DFT results

Formula & Symmetry & Method & Result & measured \\
\hline
TlMo$_{2}$TcTe$_{3}$ & P2$_{1}$/m, monoclinic & r2SCAN+rVV10 & magnetic moment 0.00 μ_B/atom & - \\
chalcopyrite ZnSiAs$_{2}$ & - & r2SCAN with spin-orbit coupling & spin-orbit split-off energy Δ$_{SO}$ (r2SCAN) 0.285 eV; r²SCAN spin-splitting energy ΔE at the VBM 4 meV; Rashba parameter at the VBM (r2SCAN) 0.23 eV Å; uniaxial share of the spin texture around the valence band maximum, calculated with r2SCAN 50 %; r2SCAN spin splitting at the conduction band minimum 0.000 meV & - \\
beta-PbF$_{2}$ & - & DFT (r2SCAN) & theoretical density 7.85 g cm⁻³; cohesive energy 4.08 eV atom⁻¹ & density 7.66 g/cm³ (CaF2 type); PbF2 (PbCl2 type, Pnma): cohesive energy 244.2 kcal/mol, or 3.53 eV per atom \\
Na$_{2}$MgF$_{4}$ & Pbam, orthorhombic & DFT (r2SCAN) & average volume per atom 11.7 Å^3/atom & - \\
Li$_{3}$Be$_{2}$I$_{7}$ & Cmce, orthorhombic & r2SCAN+rVV10 & magnetic moment 0.00 μ_B/atom & - \\
LaSb$_{5}$O$_{12}$ & R-3m, rhombohedral & DFT (r2SCAN) & static dielectric constant 12.1 & - \\
Li$_{2}$AlO$_{2}$F & P6$_{3}$/mmc, hexagonal & DFT (r2SCAN) & theoretical density 3.17 g cm⁻³; decomposition energy (negative if stable) 16 meV per atom; cohesive energy 5.24 eV atom⁻¹ & - \\
Mg(OH)F & Pmn2$_{1}$, orthorhombic & hybrid DFT (HSE06) & computed direct band gap 7.03 eV & - \\